Compound & Symmetry & System & Functional & Remark & Result & lab value \\
\hline
K$_2$Te(111)/PbS(100) & - & - & r²SCAN+rVV10 with HSE06 band edges & this method missed its lab check & E$_c$(K$_2$Te) - E$_c$(PbS) 1.67 eV & - \\
1T-PtS2 & P-3m1 & F on S's site & hybrid DFT (HSE06) & further charges may be stable & (+1/0) donor level above the valence band 0.47 eV; (+1/0) donor level below the conduction band 0.75 eV & - \\
Ni2RuIrAl4 & R-3m & - & DFT (r2SCAN) & - & shear modulus 67.7 GPa; Young modulus 182 GPa; Poisson's ratio ν 0.35; elastic anisotropy (universal index) 3.6 & - \\
tetragonal Ce$_2$RuRh$_3$P$_4$ & P-4m2 & - & DFT (r2SCAN) & - & Ce 5d PDOS at E$_F$ (states/eV/Ce atom) 0.31; Ce 4f PDOS at E$_F$ (states/eV/Ce atom) 1.66; Ru 4d PDOS at E$_F$ (states/eV/Ru atom) 0.46; Rh 4d PDOS at E$_F$ (states/eV/Rh atom) 0.23; P 3p PDOS at E$_F$ (states/eV/P atom) 0.20 & - \\
Ba4MgGa3 & Pmm2 & - & DFT (r2SCAN) & - & total magnetic moment per atom 0.00 μ_B/atom & - \\
EuCd & Pm-3m & - & r²SCAN+U & - & asymptotic Curie temperature -54 K & Curie-Weiss temperature -3 K (CsCl type, sample with excess rare earth) \\
orthorhombic YMg$_5$Ir & Cmcm & 193Ir Mössbauer spectrum & DFT (r2SCAN) & - & quadrupole splitting ΔE$_Q$ of Ir 1.88 mm/s; electric field gradient (EFG) V$_{zz}$ at iridium nuclei 10.6 ×10²¹ V/m²; Ir quadrupolar asymmetry parameter η$_Q$ 0.99 & - \\
Y$_6$WO$_{12}$(11-20)/PdSe$_2$(001) & - & - & r²SCAN+rVV10 with HSE06 band edges & this method missed its lab check & E$_c$(Y$_6$WO$_{12}$) - E$_c$(PdSe$_2$) 3.28 eV & - \\